Calculated properties

crystal, space group, system, theory, remark, result
LiNiSO4F, P-1, "neutral S-on-Ni antisite (site 1 of 2), 32-atom cell", PBEsol+U, -, net spin moment of the cell 0.000 μB; largest spin moment on one atom 1.785 μB
VWO4, Pmn21, -, HSE, "doubtful: the k-mesh, or the interpolation on it, may be too coarse", net moment 0.35 μB/atom
ZnMnSc6N2, R32, -, MACE-MPA-0 (machine-learned potential), -, elastic Debye temperature 425.1 K
AlNiRhMn, F-43m, "(110)-oriented surface, 6.2 Å thin film", TM, doubtful: it includes the strain energy of another functional's geometry, surface energy 2.32 J/m2
Pb2MgSSe2, P3m1, "(11-20)-oriented surface, 4.1 Å thin film", HSE, -, calculated smallest direct gap 3.091 eV
Ta2SrO6, P-31m, "(10-11)-oriented surface, 10.4 Å thin film", LDA, -, electron affinity 3.14 eV
HfPtAl, P31m, "neutral Pt vacancy (next to 6 Al and 3 Hf), 27-atom cell", HSE, -, density of states within about 0.4 eV of the Fermi level 0.337 states/eV per atom
Ti5Hf2N7, R-3m, -, r²SCAN, -, density of states within about 0.4 eV of the Fermi level 0.388 states/eV per atom